Calculated properties

Within HSE06 on r2SCAN geometries, a Zn atom (neighbours O at 1.91, 1.96, 1.98 and 1.99 Å; nearest metal Zn at 2.71 Å; 2.54 Å from the defect) at interstitial H (charge +1; as a hydroxyl; nearest metals Zn at 2.5 Å, Zn at 2.5 Å, Zn at 2.6 Å, Ga at 3.1 Å and In at 3.6 Å) in amorphous multicomponent oxide with In, Ga and Zn cations in a mole ratio of 1:3:6 (remark: such values missed their lab check; a learned potential made the glass; includes a lasting rearrangement of the glass) is found to have a zinc-67 quadrupolar coupling C_Q of 32.3 MHz and an asymmetry η$_{Q}$ of the quadrupole coupling tensor of 0.29.

Sc migration by the vacancy mechanism in Ti3SiC2 (P63/mmc) (on Si's site, paired with a vacancy of Si) was studied in optB86b-vdW on r2SCAN geometries (remark: the same calculation in r2SCAN missed its lab check), where its E$_{a}$ for diffusion at constant c$_{v}$ equals 0.99 eV.

Within DD-PBE0 on HSE06 geometries, Sn on Hf's site next to interstitial Li in monoclinic HfO2 (P21/c) (charge 0, spin 1/2, about C1 symmetry, nucleus: O with 1 Li at 2.07 Å, 3 Hf at 2.17 to 2.20 Å and 1 Sn at 2.45 Å, 2.45 Å from the atom with the most spin) (remark: this charge is never the stable one) is found to have an isotropic ¹⁷O HFCC of -91.3 MHz, an anisotropic ¹⁷O hyperfine coupling constant b (A∥ = a + 2b) of -11.4 MHz, a C$_{Q}$(¹⁷O) of 0.66 MHz and a site spin magnetisation (Voronoi-cell integration) of 0.088 electrons.

Within HSE06, a palladium-on-tin substitution (PdSn) in tetragonal rutile tin dioxide (total magnetic moment 1 μB for q = +1 and 0 μB for q = 0) (remark: such energies were too low in their lab check) is found to have an E$_{em}$^vert (e⁻ capture, initial q = +1) of 1.64 eV and a vertical optical ionization energy, hole to the valence band, initial charge state +1 of 1.22 eV.